Simulation summary

Mg3In2Ga2 [P-1]
functional: r2SCAN meta-GGA
avg. Bader vol. (Mg): 8.4 Å³
avg. Bader vol. (In): 35.3 Å³
avg. Bader vol. (Ga): 27.8 Å³

triclinic C₂₄H₂₆Cd₂N₄O₁₀ [P1̄]
functional: r2SCAN+rVV10
avg. Bader vol. (N): 14.2 Å³
avg. Bader vol. (H): 5.4 Å³
avg. Bader vol. (Cd): 15.7 Å³
avg. Bader vol. (C): 8.6 Å³
avg. Bader vol. (O): 16.8 Å³